PET-OMat-S (machine-learned potential) gives a Zn_Mn center in MnFe4 (R-3m, #166) (on 1 of 7 sublattice sites) a substitutional energy of 0.01 eV.

AM05 gives the (001) surface of Zr2ZnC (Cmcm) (9.1 Å film) a WF of 3.28 eV.

DFT-LDA gives the (10-10) surface of Mg6PtGa2 (P-62m) (20.1 Å film) a WF of 4.04 eV.

DFT (r2SCAN) predicts that Fe6AlIn3Si6 (P1, #1) (remark: doubtful: the gap is so narrow that the bands may be inverted) has an average electron effective mass of 2.34 m_e.

DFT (PBEsol) gives a Nb_Ta center in TaRuPd2 (P4/mmm, #123) (on 1 of 8 sublattice sites) a substitutional energy of 0.25 eV.

DFT (PBEsol) gives Sr6S5Se(0 1 0) (C2/m, #12) (19.1 Å thick) a γ_surf of 0.91 J/m2.

TM gives YRh2Bi2(0 1 0) (Pmmn, #59) (7.1 Å thick) a WF of 3.83 eV.

DFT (PBEsol) gives a (010) thin film of AlCu (slab thickness of about 8 Å, indexed in the ordered cell, Al atoms nearest the surface replaced with In) a D(E) averaged from about 0.2 eV below to about 0.2 eV above EF of 0.422 states/eV per atom.

DFT (r2SCAN) predicts that the (001) surface of YNiAu (P21/c) (3.4 Å film) has a D(E) averaged from about 0.2 eV below to about 0.2 eV above EF of 0.583 states/eV per atom.

hybrid DFT (HSE06) gives a P_Sn center in IrSnSe (P21/c, #14) (on 1 of 12 sublattice sites) (remark: doubtful: it includes the strain energy of another functional's geometry) a substitutional energy of 0.99 eV.

rVV10 predicts that a Pt_i^{×} center in HfNbPtS6 (P3m1, #156) (relative to the pure elements, supercell of 36 atoms) has an energy of formation of 0.85 eV.

DFT (r2SCAN) gives Ca2LaInSe2S2 (P2/m, #10) (remark: doubtful: the gap is so narrow that the bands may be crossed or inverted) a calculated band gap Eg of 0.05 eV.

MS0 gives a neutral K vacancy (18-fold site) in K3Au3As2 (R-3m) (32-atom cell, from the pure elements) (remark: doubtful: it includes the strain energy of another functional's geometry) an energy of formation of 1.83 eV.

DFT (r2SCAN) predicts that a Ta_Hf^{×} center in a sheet of Hf2TaSe6 (relative to the pure elements, supercell of 36 atoms) has an energy of formation of 1.83 eV.

MACE-MPA-0 (machine-learned potential) predicts that a P_i^{×} center in BaRu2AsP (I4mm, #107) (relative to the pure elements, supercell of 25 atoms) (remark: doubtful) has an energy of formation of 0.35 eV.

DFT-LDA predicts that the (110) surface of HfZr3N4 (P4/mmm) (11.4 Å film) (remark: doubtful) has a D(E) averaged from about 0.2 eV below to about 0.2 eV above EF of 0.318 states/eV per atom.

DFT (r2SCAN) predicts that a La_Y center in YMnNi4 (F-43m, #216) (on 1 of 4 sublattice sites) has a D(E) averaged from about 0.4 eV below to about 0.4 eV above EF of 0.711 states/eV per atom, a spin polarization near EF of -50.43 %, a total spin moment ms of the cell of 22.57 μ_B and a largest atomic spin magnetic moment of 4.144 μ_B.

DFT (PBEsol) gives a Sn_Sb^{×} center (site 2 of 2) in Sc8SnSb5 (I-4, #82) (relative to the pure elements, supercell of 28 atoms) an energy of formation of 0.57 eV.

r²SCAN+D3(BJ)+SOC predicts that Ga2BAs2Sb (Imm2, #44) has a calculated direct band gap of 1.227 eV.

DFT (r2SCAN) gives a Hg_In center in A15 Nb3In (on 1 of 8 sublattice sites) a lattice parameter a of 5.303 angstrom, a mean dopant-site bond length (CN = 12) of 2.969 angstrom and a per-atom volume change ΔV/V0 of -0.199 %.

DFT-LDA gives a two-dimensional crystal of PdSnSe4 (P2/m, #10) (3 ML) an IP of 5.55 eV.

hybrid DFT (HSE06) predicts that a H_i^{×} center in Ga3NPAs (P3m1, #156) (48 atoms per supercell) (remark: doubtful) has a total spin moment ms of the cell of 0.000 μ_B and a largest atomic spin magnetic moment of 0.000 μ_B.

DFT (PBEsol) predicts that Nb2CrW2 (C2/m, #12) has a V/N of 15.6 Å³/atom.

SevenNet-0 (machine-learned potential) predicts that Ba2Cu2Cr2Te5S (Pm, #6) has an E_f of -0.78 eV/atom.

HISS gives Y2ZrZn3(10-10) (P-3m1, #164) (4.2 Å thick) a calculated band gap Eg of 0.00 eV.

rev-vdW-DF2 predicts that a Cu_Ag center (next to 2 Ag, 4 Al and 6 Zn) in Ag3Zn4Al2 (C2/m, #12) (on 1 of 12 sublattice sites) has a D(E) averaged from about 0.4 eV below to about 0.4 eV above EF of 0.283 states/eV per atom.

PET-MAD-S 1.6 (machine-learned potential) gives Ca3Mg2Al7(1 0 0) (C2/m, #12) (4.6 Å thick) a γ_surf of 0.87 J/m2.

EV93 gives MgTi4N5(0 1 0) (Immm, #71) (8.4 Å thick) a D(E) averaged from about 0.2 eV below to about 0.2 eV above EF of 0.312 states/eV per atom.

hybrid DFT (HSE06) gives a Cd_i^{×} center in Pb2CdSe3 (P-3m1, #164) (24 atoms per supercell) a largest host-atom relaxation distance of 0.573 angstrom.

DFT (PBEsol) predicts that Ti5Zn2Al (I4/mmm, #139) has a D(E) averaged from about 0.2 eV below to about 0.2 eV above EF of 1.029 states/eV per atom, an isotropic shear modulus μ (Hill approximation) of 58.91 GPa, a VRH-averaged elastic modulus E of 151.9 GPa, a c11 of 175.4 GPa, a c12 of 82.74 GPa and a c13 of 101.1 GPa.

DFT-LDA gives In2Al5P3Sb4 (R3m, #160) a c33 of 123.3 GPa, a c44 of 28.02 GPa, a Poisson's ratio (Voigt–Reuss–Hill average) of 0.281 and a calculated Vickers hardness (empirical relation) of 4.770 GPa.

PET-MAD-S 1.6 (machine-learned potential) predicts that a neutral La interstitial in La6CN2O3 (C2/m) (36-atom cell, from the pure elements) has an energy of formation of 6.36 eV.